Simulation summary

crystal & case & theory & remark & thermodynamic threshold (T = 0 K) [eV] \\
\hline
the gas-phase dissociative electron attachment e⁻ + Ta(SiH3)F4 → TaF4 + SiH3⁻ & - & r²SCAN-D4//ωB97X-D3(BJ) & not checked against measurements & 0.95 \\
gas-phase dissociative electron attachment e⁻ + SbMe2(iPr) → SbMe2⁻ + iPr & - & ωB97M-V//ωB97X-D3(BJ) & not checked against measurements & 1.39 \\
gas-phase dissociative ionization e⁻ + RhCp(CO)(NMe3) → RhCp(NMe3)⁺ + CO + 2 e⁻ & - & PBE0-D3(BJ)//ωB97X-D3(BJ) & not checked against measurements & 7.75 \\
electron-induced dipolar dissociation of gaseous TeO2 into O⁻ and TeO⁺ & - & CCSD(T)//ωB97X-D3(BJ) & not checked against measurements & 11.67 \\
the gas-phase dissociative ionization e⁻ + Ni(CO)3(NMe3) → Ni(CO)3⁺ + NMe3 + 2 e⁻ & - & r²SCAN-D4//ωB97X-D3(BJ) & not checked against measurements; the double hybrid and the other functionals disagree & 9.59 \\
gas-phase dissociative ionization e⁻ + MoCpMe(CO)3 → MoCp(CO)3⁺ + CH3 + 2 e⁻ & - & ωB97M-V//ωB97X-D3(BJ) & not checked against measurements & 9.07 \\
appearance of Br⁺ from gaseous MoBr3 under electron impact (co-products: MoBr2 + 2 e⁻) & - & PBE0-D3(BJ)//ωB97X-D3(BJ) & not checked against measurements & 15.08 \\
the gas-phase dissociative ionization e⁻ + Mo(allyl)3 → Mo(allyl)2 + allyl⁺ + 2 e⁻ & - & ωB97M-V//ωB97X-D3(BJ) & not checked against measurements; a ground state's spin is unsure & 10.70 \\
gas-phase dissociative ionization e⁻ + HfCp(OMe) → Hf(OMe) + Cp⁺ + 2 e⁻ & - & PBE0-D3(BJ)//ωB97X-D3(BJ) & not checked against measurements & 12.54 \\
the gas-phase dissociative electron attachment e⁻ + TeOF → TeO + F⁻ & - & PBE0-D3(BJ)//ωB97X-D3(BJ) & not checked against measurements & 0.38 \\
gas-phase ion-pair formation e⁻ + RuEt(CO) → RuEt⁻ + CO⁺ + e⁻ & - & B2GP-PLYP-D3(BJ)//ωB97X-D3(BJ) & not checked against measurements & 16.05 \\
the gas-phase dissociative electron attachment e⁻ + CF3CF=CHF → CF3CCHF + F⁻ & parent molecule: (Z)-1,2,3,3,3-pentafluoropropene & PBE0-D3(BJ)//ωB97X-D3(BJ) & not checked against measurements & 1.90 \\
gas-phase dissociative ionization e⁻ + IrCp(chd) → Ir(chd)⁺ + Cp + 2 e⁻ & chd: 1,3-cyclohexadiene & PBE0-D3(BJ)//ωB97X-D3(BJ) & not checked against measurements & 11.47 \\
dissociative electron attachment to gas-phase SbCl2I yielding I⁻ and SbCl2 & - & B2GP-PLYP-D3(BJ)//ωB97X-D3(BJ) & not checked against measurements & -0.74 \\
gas-phase dissociative ionization e⁻ + InCl2(OMe) → InCl(OMe) + Cl⁺ + 2 e⁻ & - & r²SCAN-D4//ωB97X-D3(BJ) & not checked against measurements & 16.63 \\
gas-phase dissociative ionization e⁻ + Ta(allyl)Cl4 → TaCl4 + allyl⁺ + 2 e⁻ & - & B2GP-PLYP-D3(BJ)//ωB97X-D3(BJ) & not checked against measurements & 10.05 \\
gas-phase dissociative electron attachment e⁻ + Zn(OEt)2 → Zn(OEt) + OEt⁻ & - & r²SCAN-D4//ωB97X-D3(BJ) & not checked against measurements & 1.85 \\
the gas-phase dissociative ionization e⁻ + ZnF2 → ZnF⁺ + F + 2 e⁻ & - & r²SCAN-D4//ωB97X-D3(BJ) & not checked against measurements & 14.74 \\
appearance of Cl⁺ from gaseous InFCl2 under electron impact (co-products: InFCl + 2 e⁻) & - & PBE0-D3(BJ)//ωB97X-D3(BJ) & not checked against measurements & 16.53 \\
gas-phase ion-pair formation e⁻ + HfCl4(SMe2) → HfCl3(SMe2)⁺ + Cl⁻ + e⁻ & - & ωB97M-V//ωB97X-D3(BJ) & not checked against measurements & 7.31 \\
gas-phase dissociative electron attachment e⁻ + RhCp(PH3) → RhCp⁻ + PH3 & - & r²SCAN-D4//ωB97X-D3(BJ) & not checked against measurements; a ground state's spin is unsure & 1.03 \\
the gas-phase dissociative electron attachment e⁻ + TeMe(NHMe) → Te(NHMe)⁻ + CH3 & - & PBE0-D3(BJ)//ωB97X-D3(BJ) & not checked against measurements & 0.59 \\
H⁻ + CCl3CH2⁺ (rearranged) ion-pair channel of gas-phase CH3CCl3 under electron impact & parent molecule: 1,1,1-trichloroethane & ωB97M-V//ωB97X-D3(BJ) & not checked against measurements & 11.17 \\
the gas-phase dissociative ionization e⁻ + CrOCl3 → CrCl3⁺ + O + 2 e⁻ & - & B2GP-PLYP-D3(BJ)//ωB97X-D3(BJ) & not checked against measurements; spin-contaminated & 13.67 \\
the gas-phase dissociative electron attachment e⁻ + SiF2(OH)2 → SiF(OH)2 + F⁻ & - & CCSD(T)//ωB97X-D3(BJ) & not checked against measurements & 3.76 \\
the gas-phase dissociative electron attachment e⁻ + RuO3F2 → RuO2F2⁻ + O & - & CCSD(T)//ωB97X-D3(BJ) & not checked against measurements; a large triples correction & -1.38 \\
gas-phase dissociative electron attachment e⁻ + SiPh(OMe)2 → SiPh(OMe)⁻ + OCH3 & - & r²SCAN-D4//ωB97X-D3(BJ) & not checked against measurements & 2.49 \\
appearance of H⁺ from gaseous CHBr2 under electron impact (co-products: CBr2 + 2 e⁻) & - & B2GP-PLYP-D3(BJ)//ωB97X-D3(BJ) & not checked against measurements & 17.32 \\
gas-phase dissociative ionization e⁻ + HNEt2 → CH3CH2NHCH2⁺ + CH3 + 2 e⁻ & parent molecule: diethylamine & r²SCAN-D4//ωB97X-D3(BJ) & - & 8.96 \\
OH⁻ + RuF3 fragmentation channel in DEA to gaseous RuF3(OH) & - & PBE0-D3(BJ)//ωB97X-D3(BJ) & not checked against measurements; a ground state's spin is unsure & 1.15 \\
gas-phase electron-impact dissociative ionization e + CFClBr2 → CFClBr⁺ + Br + 2e & - & r²SCAN-D4//ωB97X-D3(BJ) & - & 10.50 \\
gas-phase dissociative electron attachment e⁻ + PCl2(NEtMe) → PCl(NEtMe)⁻ + Cl & - & B2GP-PLYP-D3(BJ)//ωB97X-D3(BJ) & not checked against measurements & 2.25 \\